First-principles data

crystal  space group  case  functional  remark  result
Pd₄GeSi  P4/mmm, No. 123  -  MS-B86bl  -  density of electronic states g(E) within roughly 0.2 eV on either side of the Fermi level 0.305 states/eV per atom
Mg4In4Ga  Cm  -  DFT (r2SCAN)  -  density of electronic states g(E) within roughly 0.2 eV on either side of the Fermi level 0.384 states/eV per atom
NiAuSn₈ intermetallic  C222, No. 21  -  DFT (r2SCAN)  -  density of electronic states g(E) within roughly 0.2 eV on either side of the Fermi level 0.373 states/eV per atom
titanium platinum silicide Ti₃PtSi₄  Pm, No. 6  -  rSCAN  -  density of electronic states g(E) within roughly 0.2 eV on either side of the Fermi level 0.568 states/eV per atom
AuAl intermetallic  P2₁/m, No. 11  +1.5% uniaxial strain along [001], other dimensions held  HISS  -  density of electronic states g(E) within roughly 0.2 eV on either side of the Fermi level 0.193 states/eV per atom
lutetium telluride LuTe  P-6m2, No. 187  -  OFR2  -  density of electronic states g(E) within roughly 0.2 eV on either side of the Fermi level 1.006 states/eV per atom; Fermi velocity averaged over the Fermi surface 3.701 10⁵ m/s
YHfNi₂ intermetallic  P4/mmm, No. 123  -  rev-vdW-DF2  -  density of electronic states g(E) within roughly 0.2 eV on either side of the Fermi level 0.857 states/eV per atom; Fermi velocity averaged over the Fermi surface 3.768 10⁵ m/s
yttrium hafnium germanide YHfGe  P4/nmm, No. 129  -  GAM  -  density of electronic states g(E) within roughly 0.2 eV on either side of the Fermi level 0.884 states/eV per atom
neptunium gold germanide NpAu₂Ge₂  I4/mmm, No. 139  +0.75% uniaxial strain along [100]  DFT (PBEsol)  not the ground state; doubtful  density of electronic states g(E) within roughly 0.2 eV on either side of the Fermi level 1.767 states/eV per atom
Nb₄Ga₃ intermetallic  P6/mmm, No. 191  -  SG4  -  density of electronic states g(E) within roughly 0.2 eV on either side of the Fermi level 0.840 states/eV per atom
Pt2Mo-type VNi₂  Immm, No. 71  +4.5% shear strain between [010] and [100]  WC  -  density of electronic states g(E) within roughly 0.2 eV on either side of the Fermi level 0.852 states/eV per atom; Fermi velocity averaged over the Fermi surface 3.484 10⁵ m/s; elastic strain energy 10.42 meV/atom; stress in shear 6.686 GPa
Sn₂TiTe₂Se₄  C2/m, No. 12  -2% biaxial strain in the (001) plane  hybrid DFT (HSE06)  -  density of electronic states g(E) within roughly 0.2 eV on either side of the Fermi level 0.101 states/eV per atom
Gd2MnIr4As3  P-4m2  -  PBEsol+SOC  -  density of electronic states g(E) within roughly 0.2 eV on either side of the Fermi level 0.514 states/eV per atom; largest on-site spin moment 6.717 μB; magnitude of the largest atomic orbital magnetic moment 0.080 μB
vanadium platinum germanide VPt₂Ge  I4/mmm, No. 139  on the lattice of VNi2Ge  OFR2  -  density of electronic states g(E) within roughly 0.2 eV on either side of the Fermi level 0.503 states/eV per atom; Fermi velocity averaged over the Fermi surface 4.308 10⁵ m/s; degree of spin polarisation around EF 11.76 %; largest on-site spin moment 1.169 μB
Mn₂CoPb intermetallic  F-43m, No. 216  on the lattice of Mn2CoGe  DFT (PBEsol)  -  density of electronic states g(E) within roughly 0.2 eV on either side of the Fermi level 0.948 states/eV per atom; Fermi velocity averaged over the Fermi surface 1.246 10⁵ m/s; degree of spin polarisation around EF 91.35 %; G_Hill 69.16 GPa; aggregate Young's modulus Y (VRH) 196.2 GPa; elastic tensor component C11 419.7 GPa
zirconium silicide ZrSi  Cmmm, No. 65  on the lattice of NbSi  DFT (PBEsol)  -  density of electronic states g(E) within roughly 0.2 eV on either side of the Fermi level 0.480 states/eV per atom; Fermi velocity averaged over the Fermi surface 5.119 10⁵ m/s
strontium iridium oxide SrIr₂O₆  P-31m, No. 162  +2.25% uniaxial strain along [0001], other dimensions held  DFT (r2SCAN)  -  density of electronic states g(E) within roughly 0.2 eV on either side of the Fermi level 0.563 states/eV per atom; degree of spin polarisation around EF 44.26 %; largest on-site spin moment 0.602 μB; elastic strain energy 1.691 meV/atom; tension-positive uniaxial stress 1.997 GPa
calcium nickel oxide CaNiO₂  P4/mmm, No. 123  at 12 GPa  DFT (r2SCAN)  doubtful: the average over energy may be far from the value at the Fermi level itself, and can even change the other way  density of electronic states g(E) within roughly 0.2 eV on either side of the Fermi level 0.436 states/eV per atom
Mn₅Os intermetallic  Amm2, No. 38  -  TM  -  density of electronic states g(E) within roughly 0.2 eV on either side of the Fermi level 1.222 states/eV per atom
SrNi2P2  I4/mmm  -  DFT (r2SCAN)  -  density of electronic states g(E) within roughly 0.2 eV on either side of the Fermi level 0.595 states/eV per atom
HfZr3Ni2Ge2Si2  Cm  at 5 GPa  DFT (PBEsol)  -  density of electronic states g(E) within roughly 0.2 eV on either side of the Fermi level 0.564 states/eV per atom
cubic perovskite SrNbO3  Pm-3m  at 10 GPa  DFT (PBEsol)  -  density of electronic states g(E) within roughly 0.2 eV on either side of the Fermi level 0.219 states/eV per atom
W₂Mo₃Ni intermetallic  Cm, No. 8  -  DFT (r2SCAN)  -  density of electronic states g(E) within roughly 0.2 eV on either side of the Fermi level 0.778 states/eV per atom
ScHf₃C₂O₂  P3m1, No. 156  -  WC  -  density of electronic states g(E) within roughly 0.2 eV on either side of the Fermi level 0.292 states/eV per atom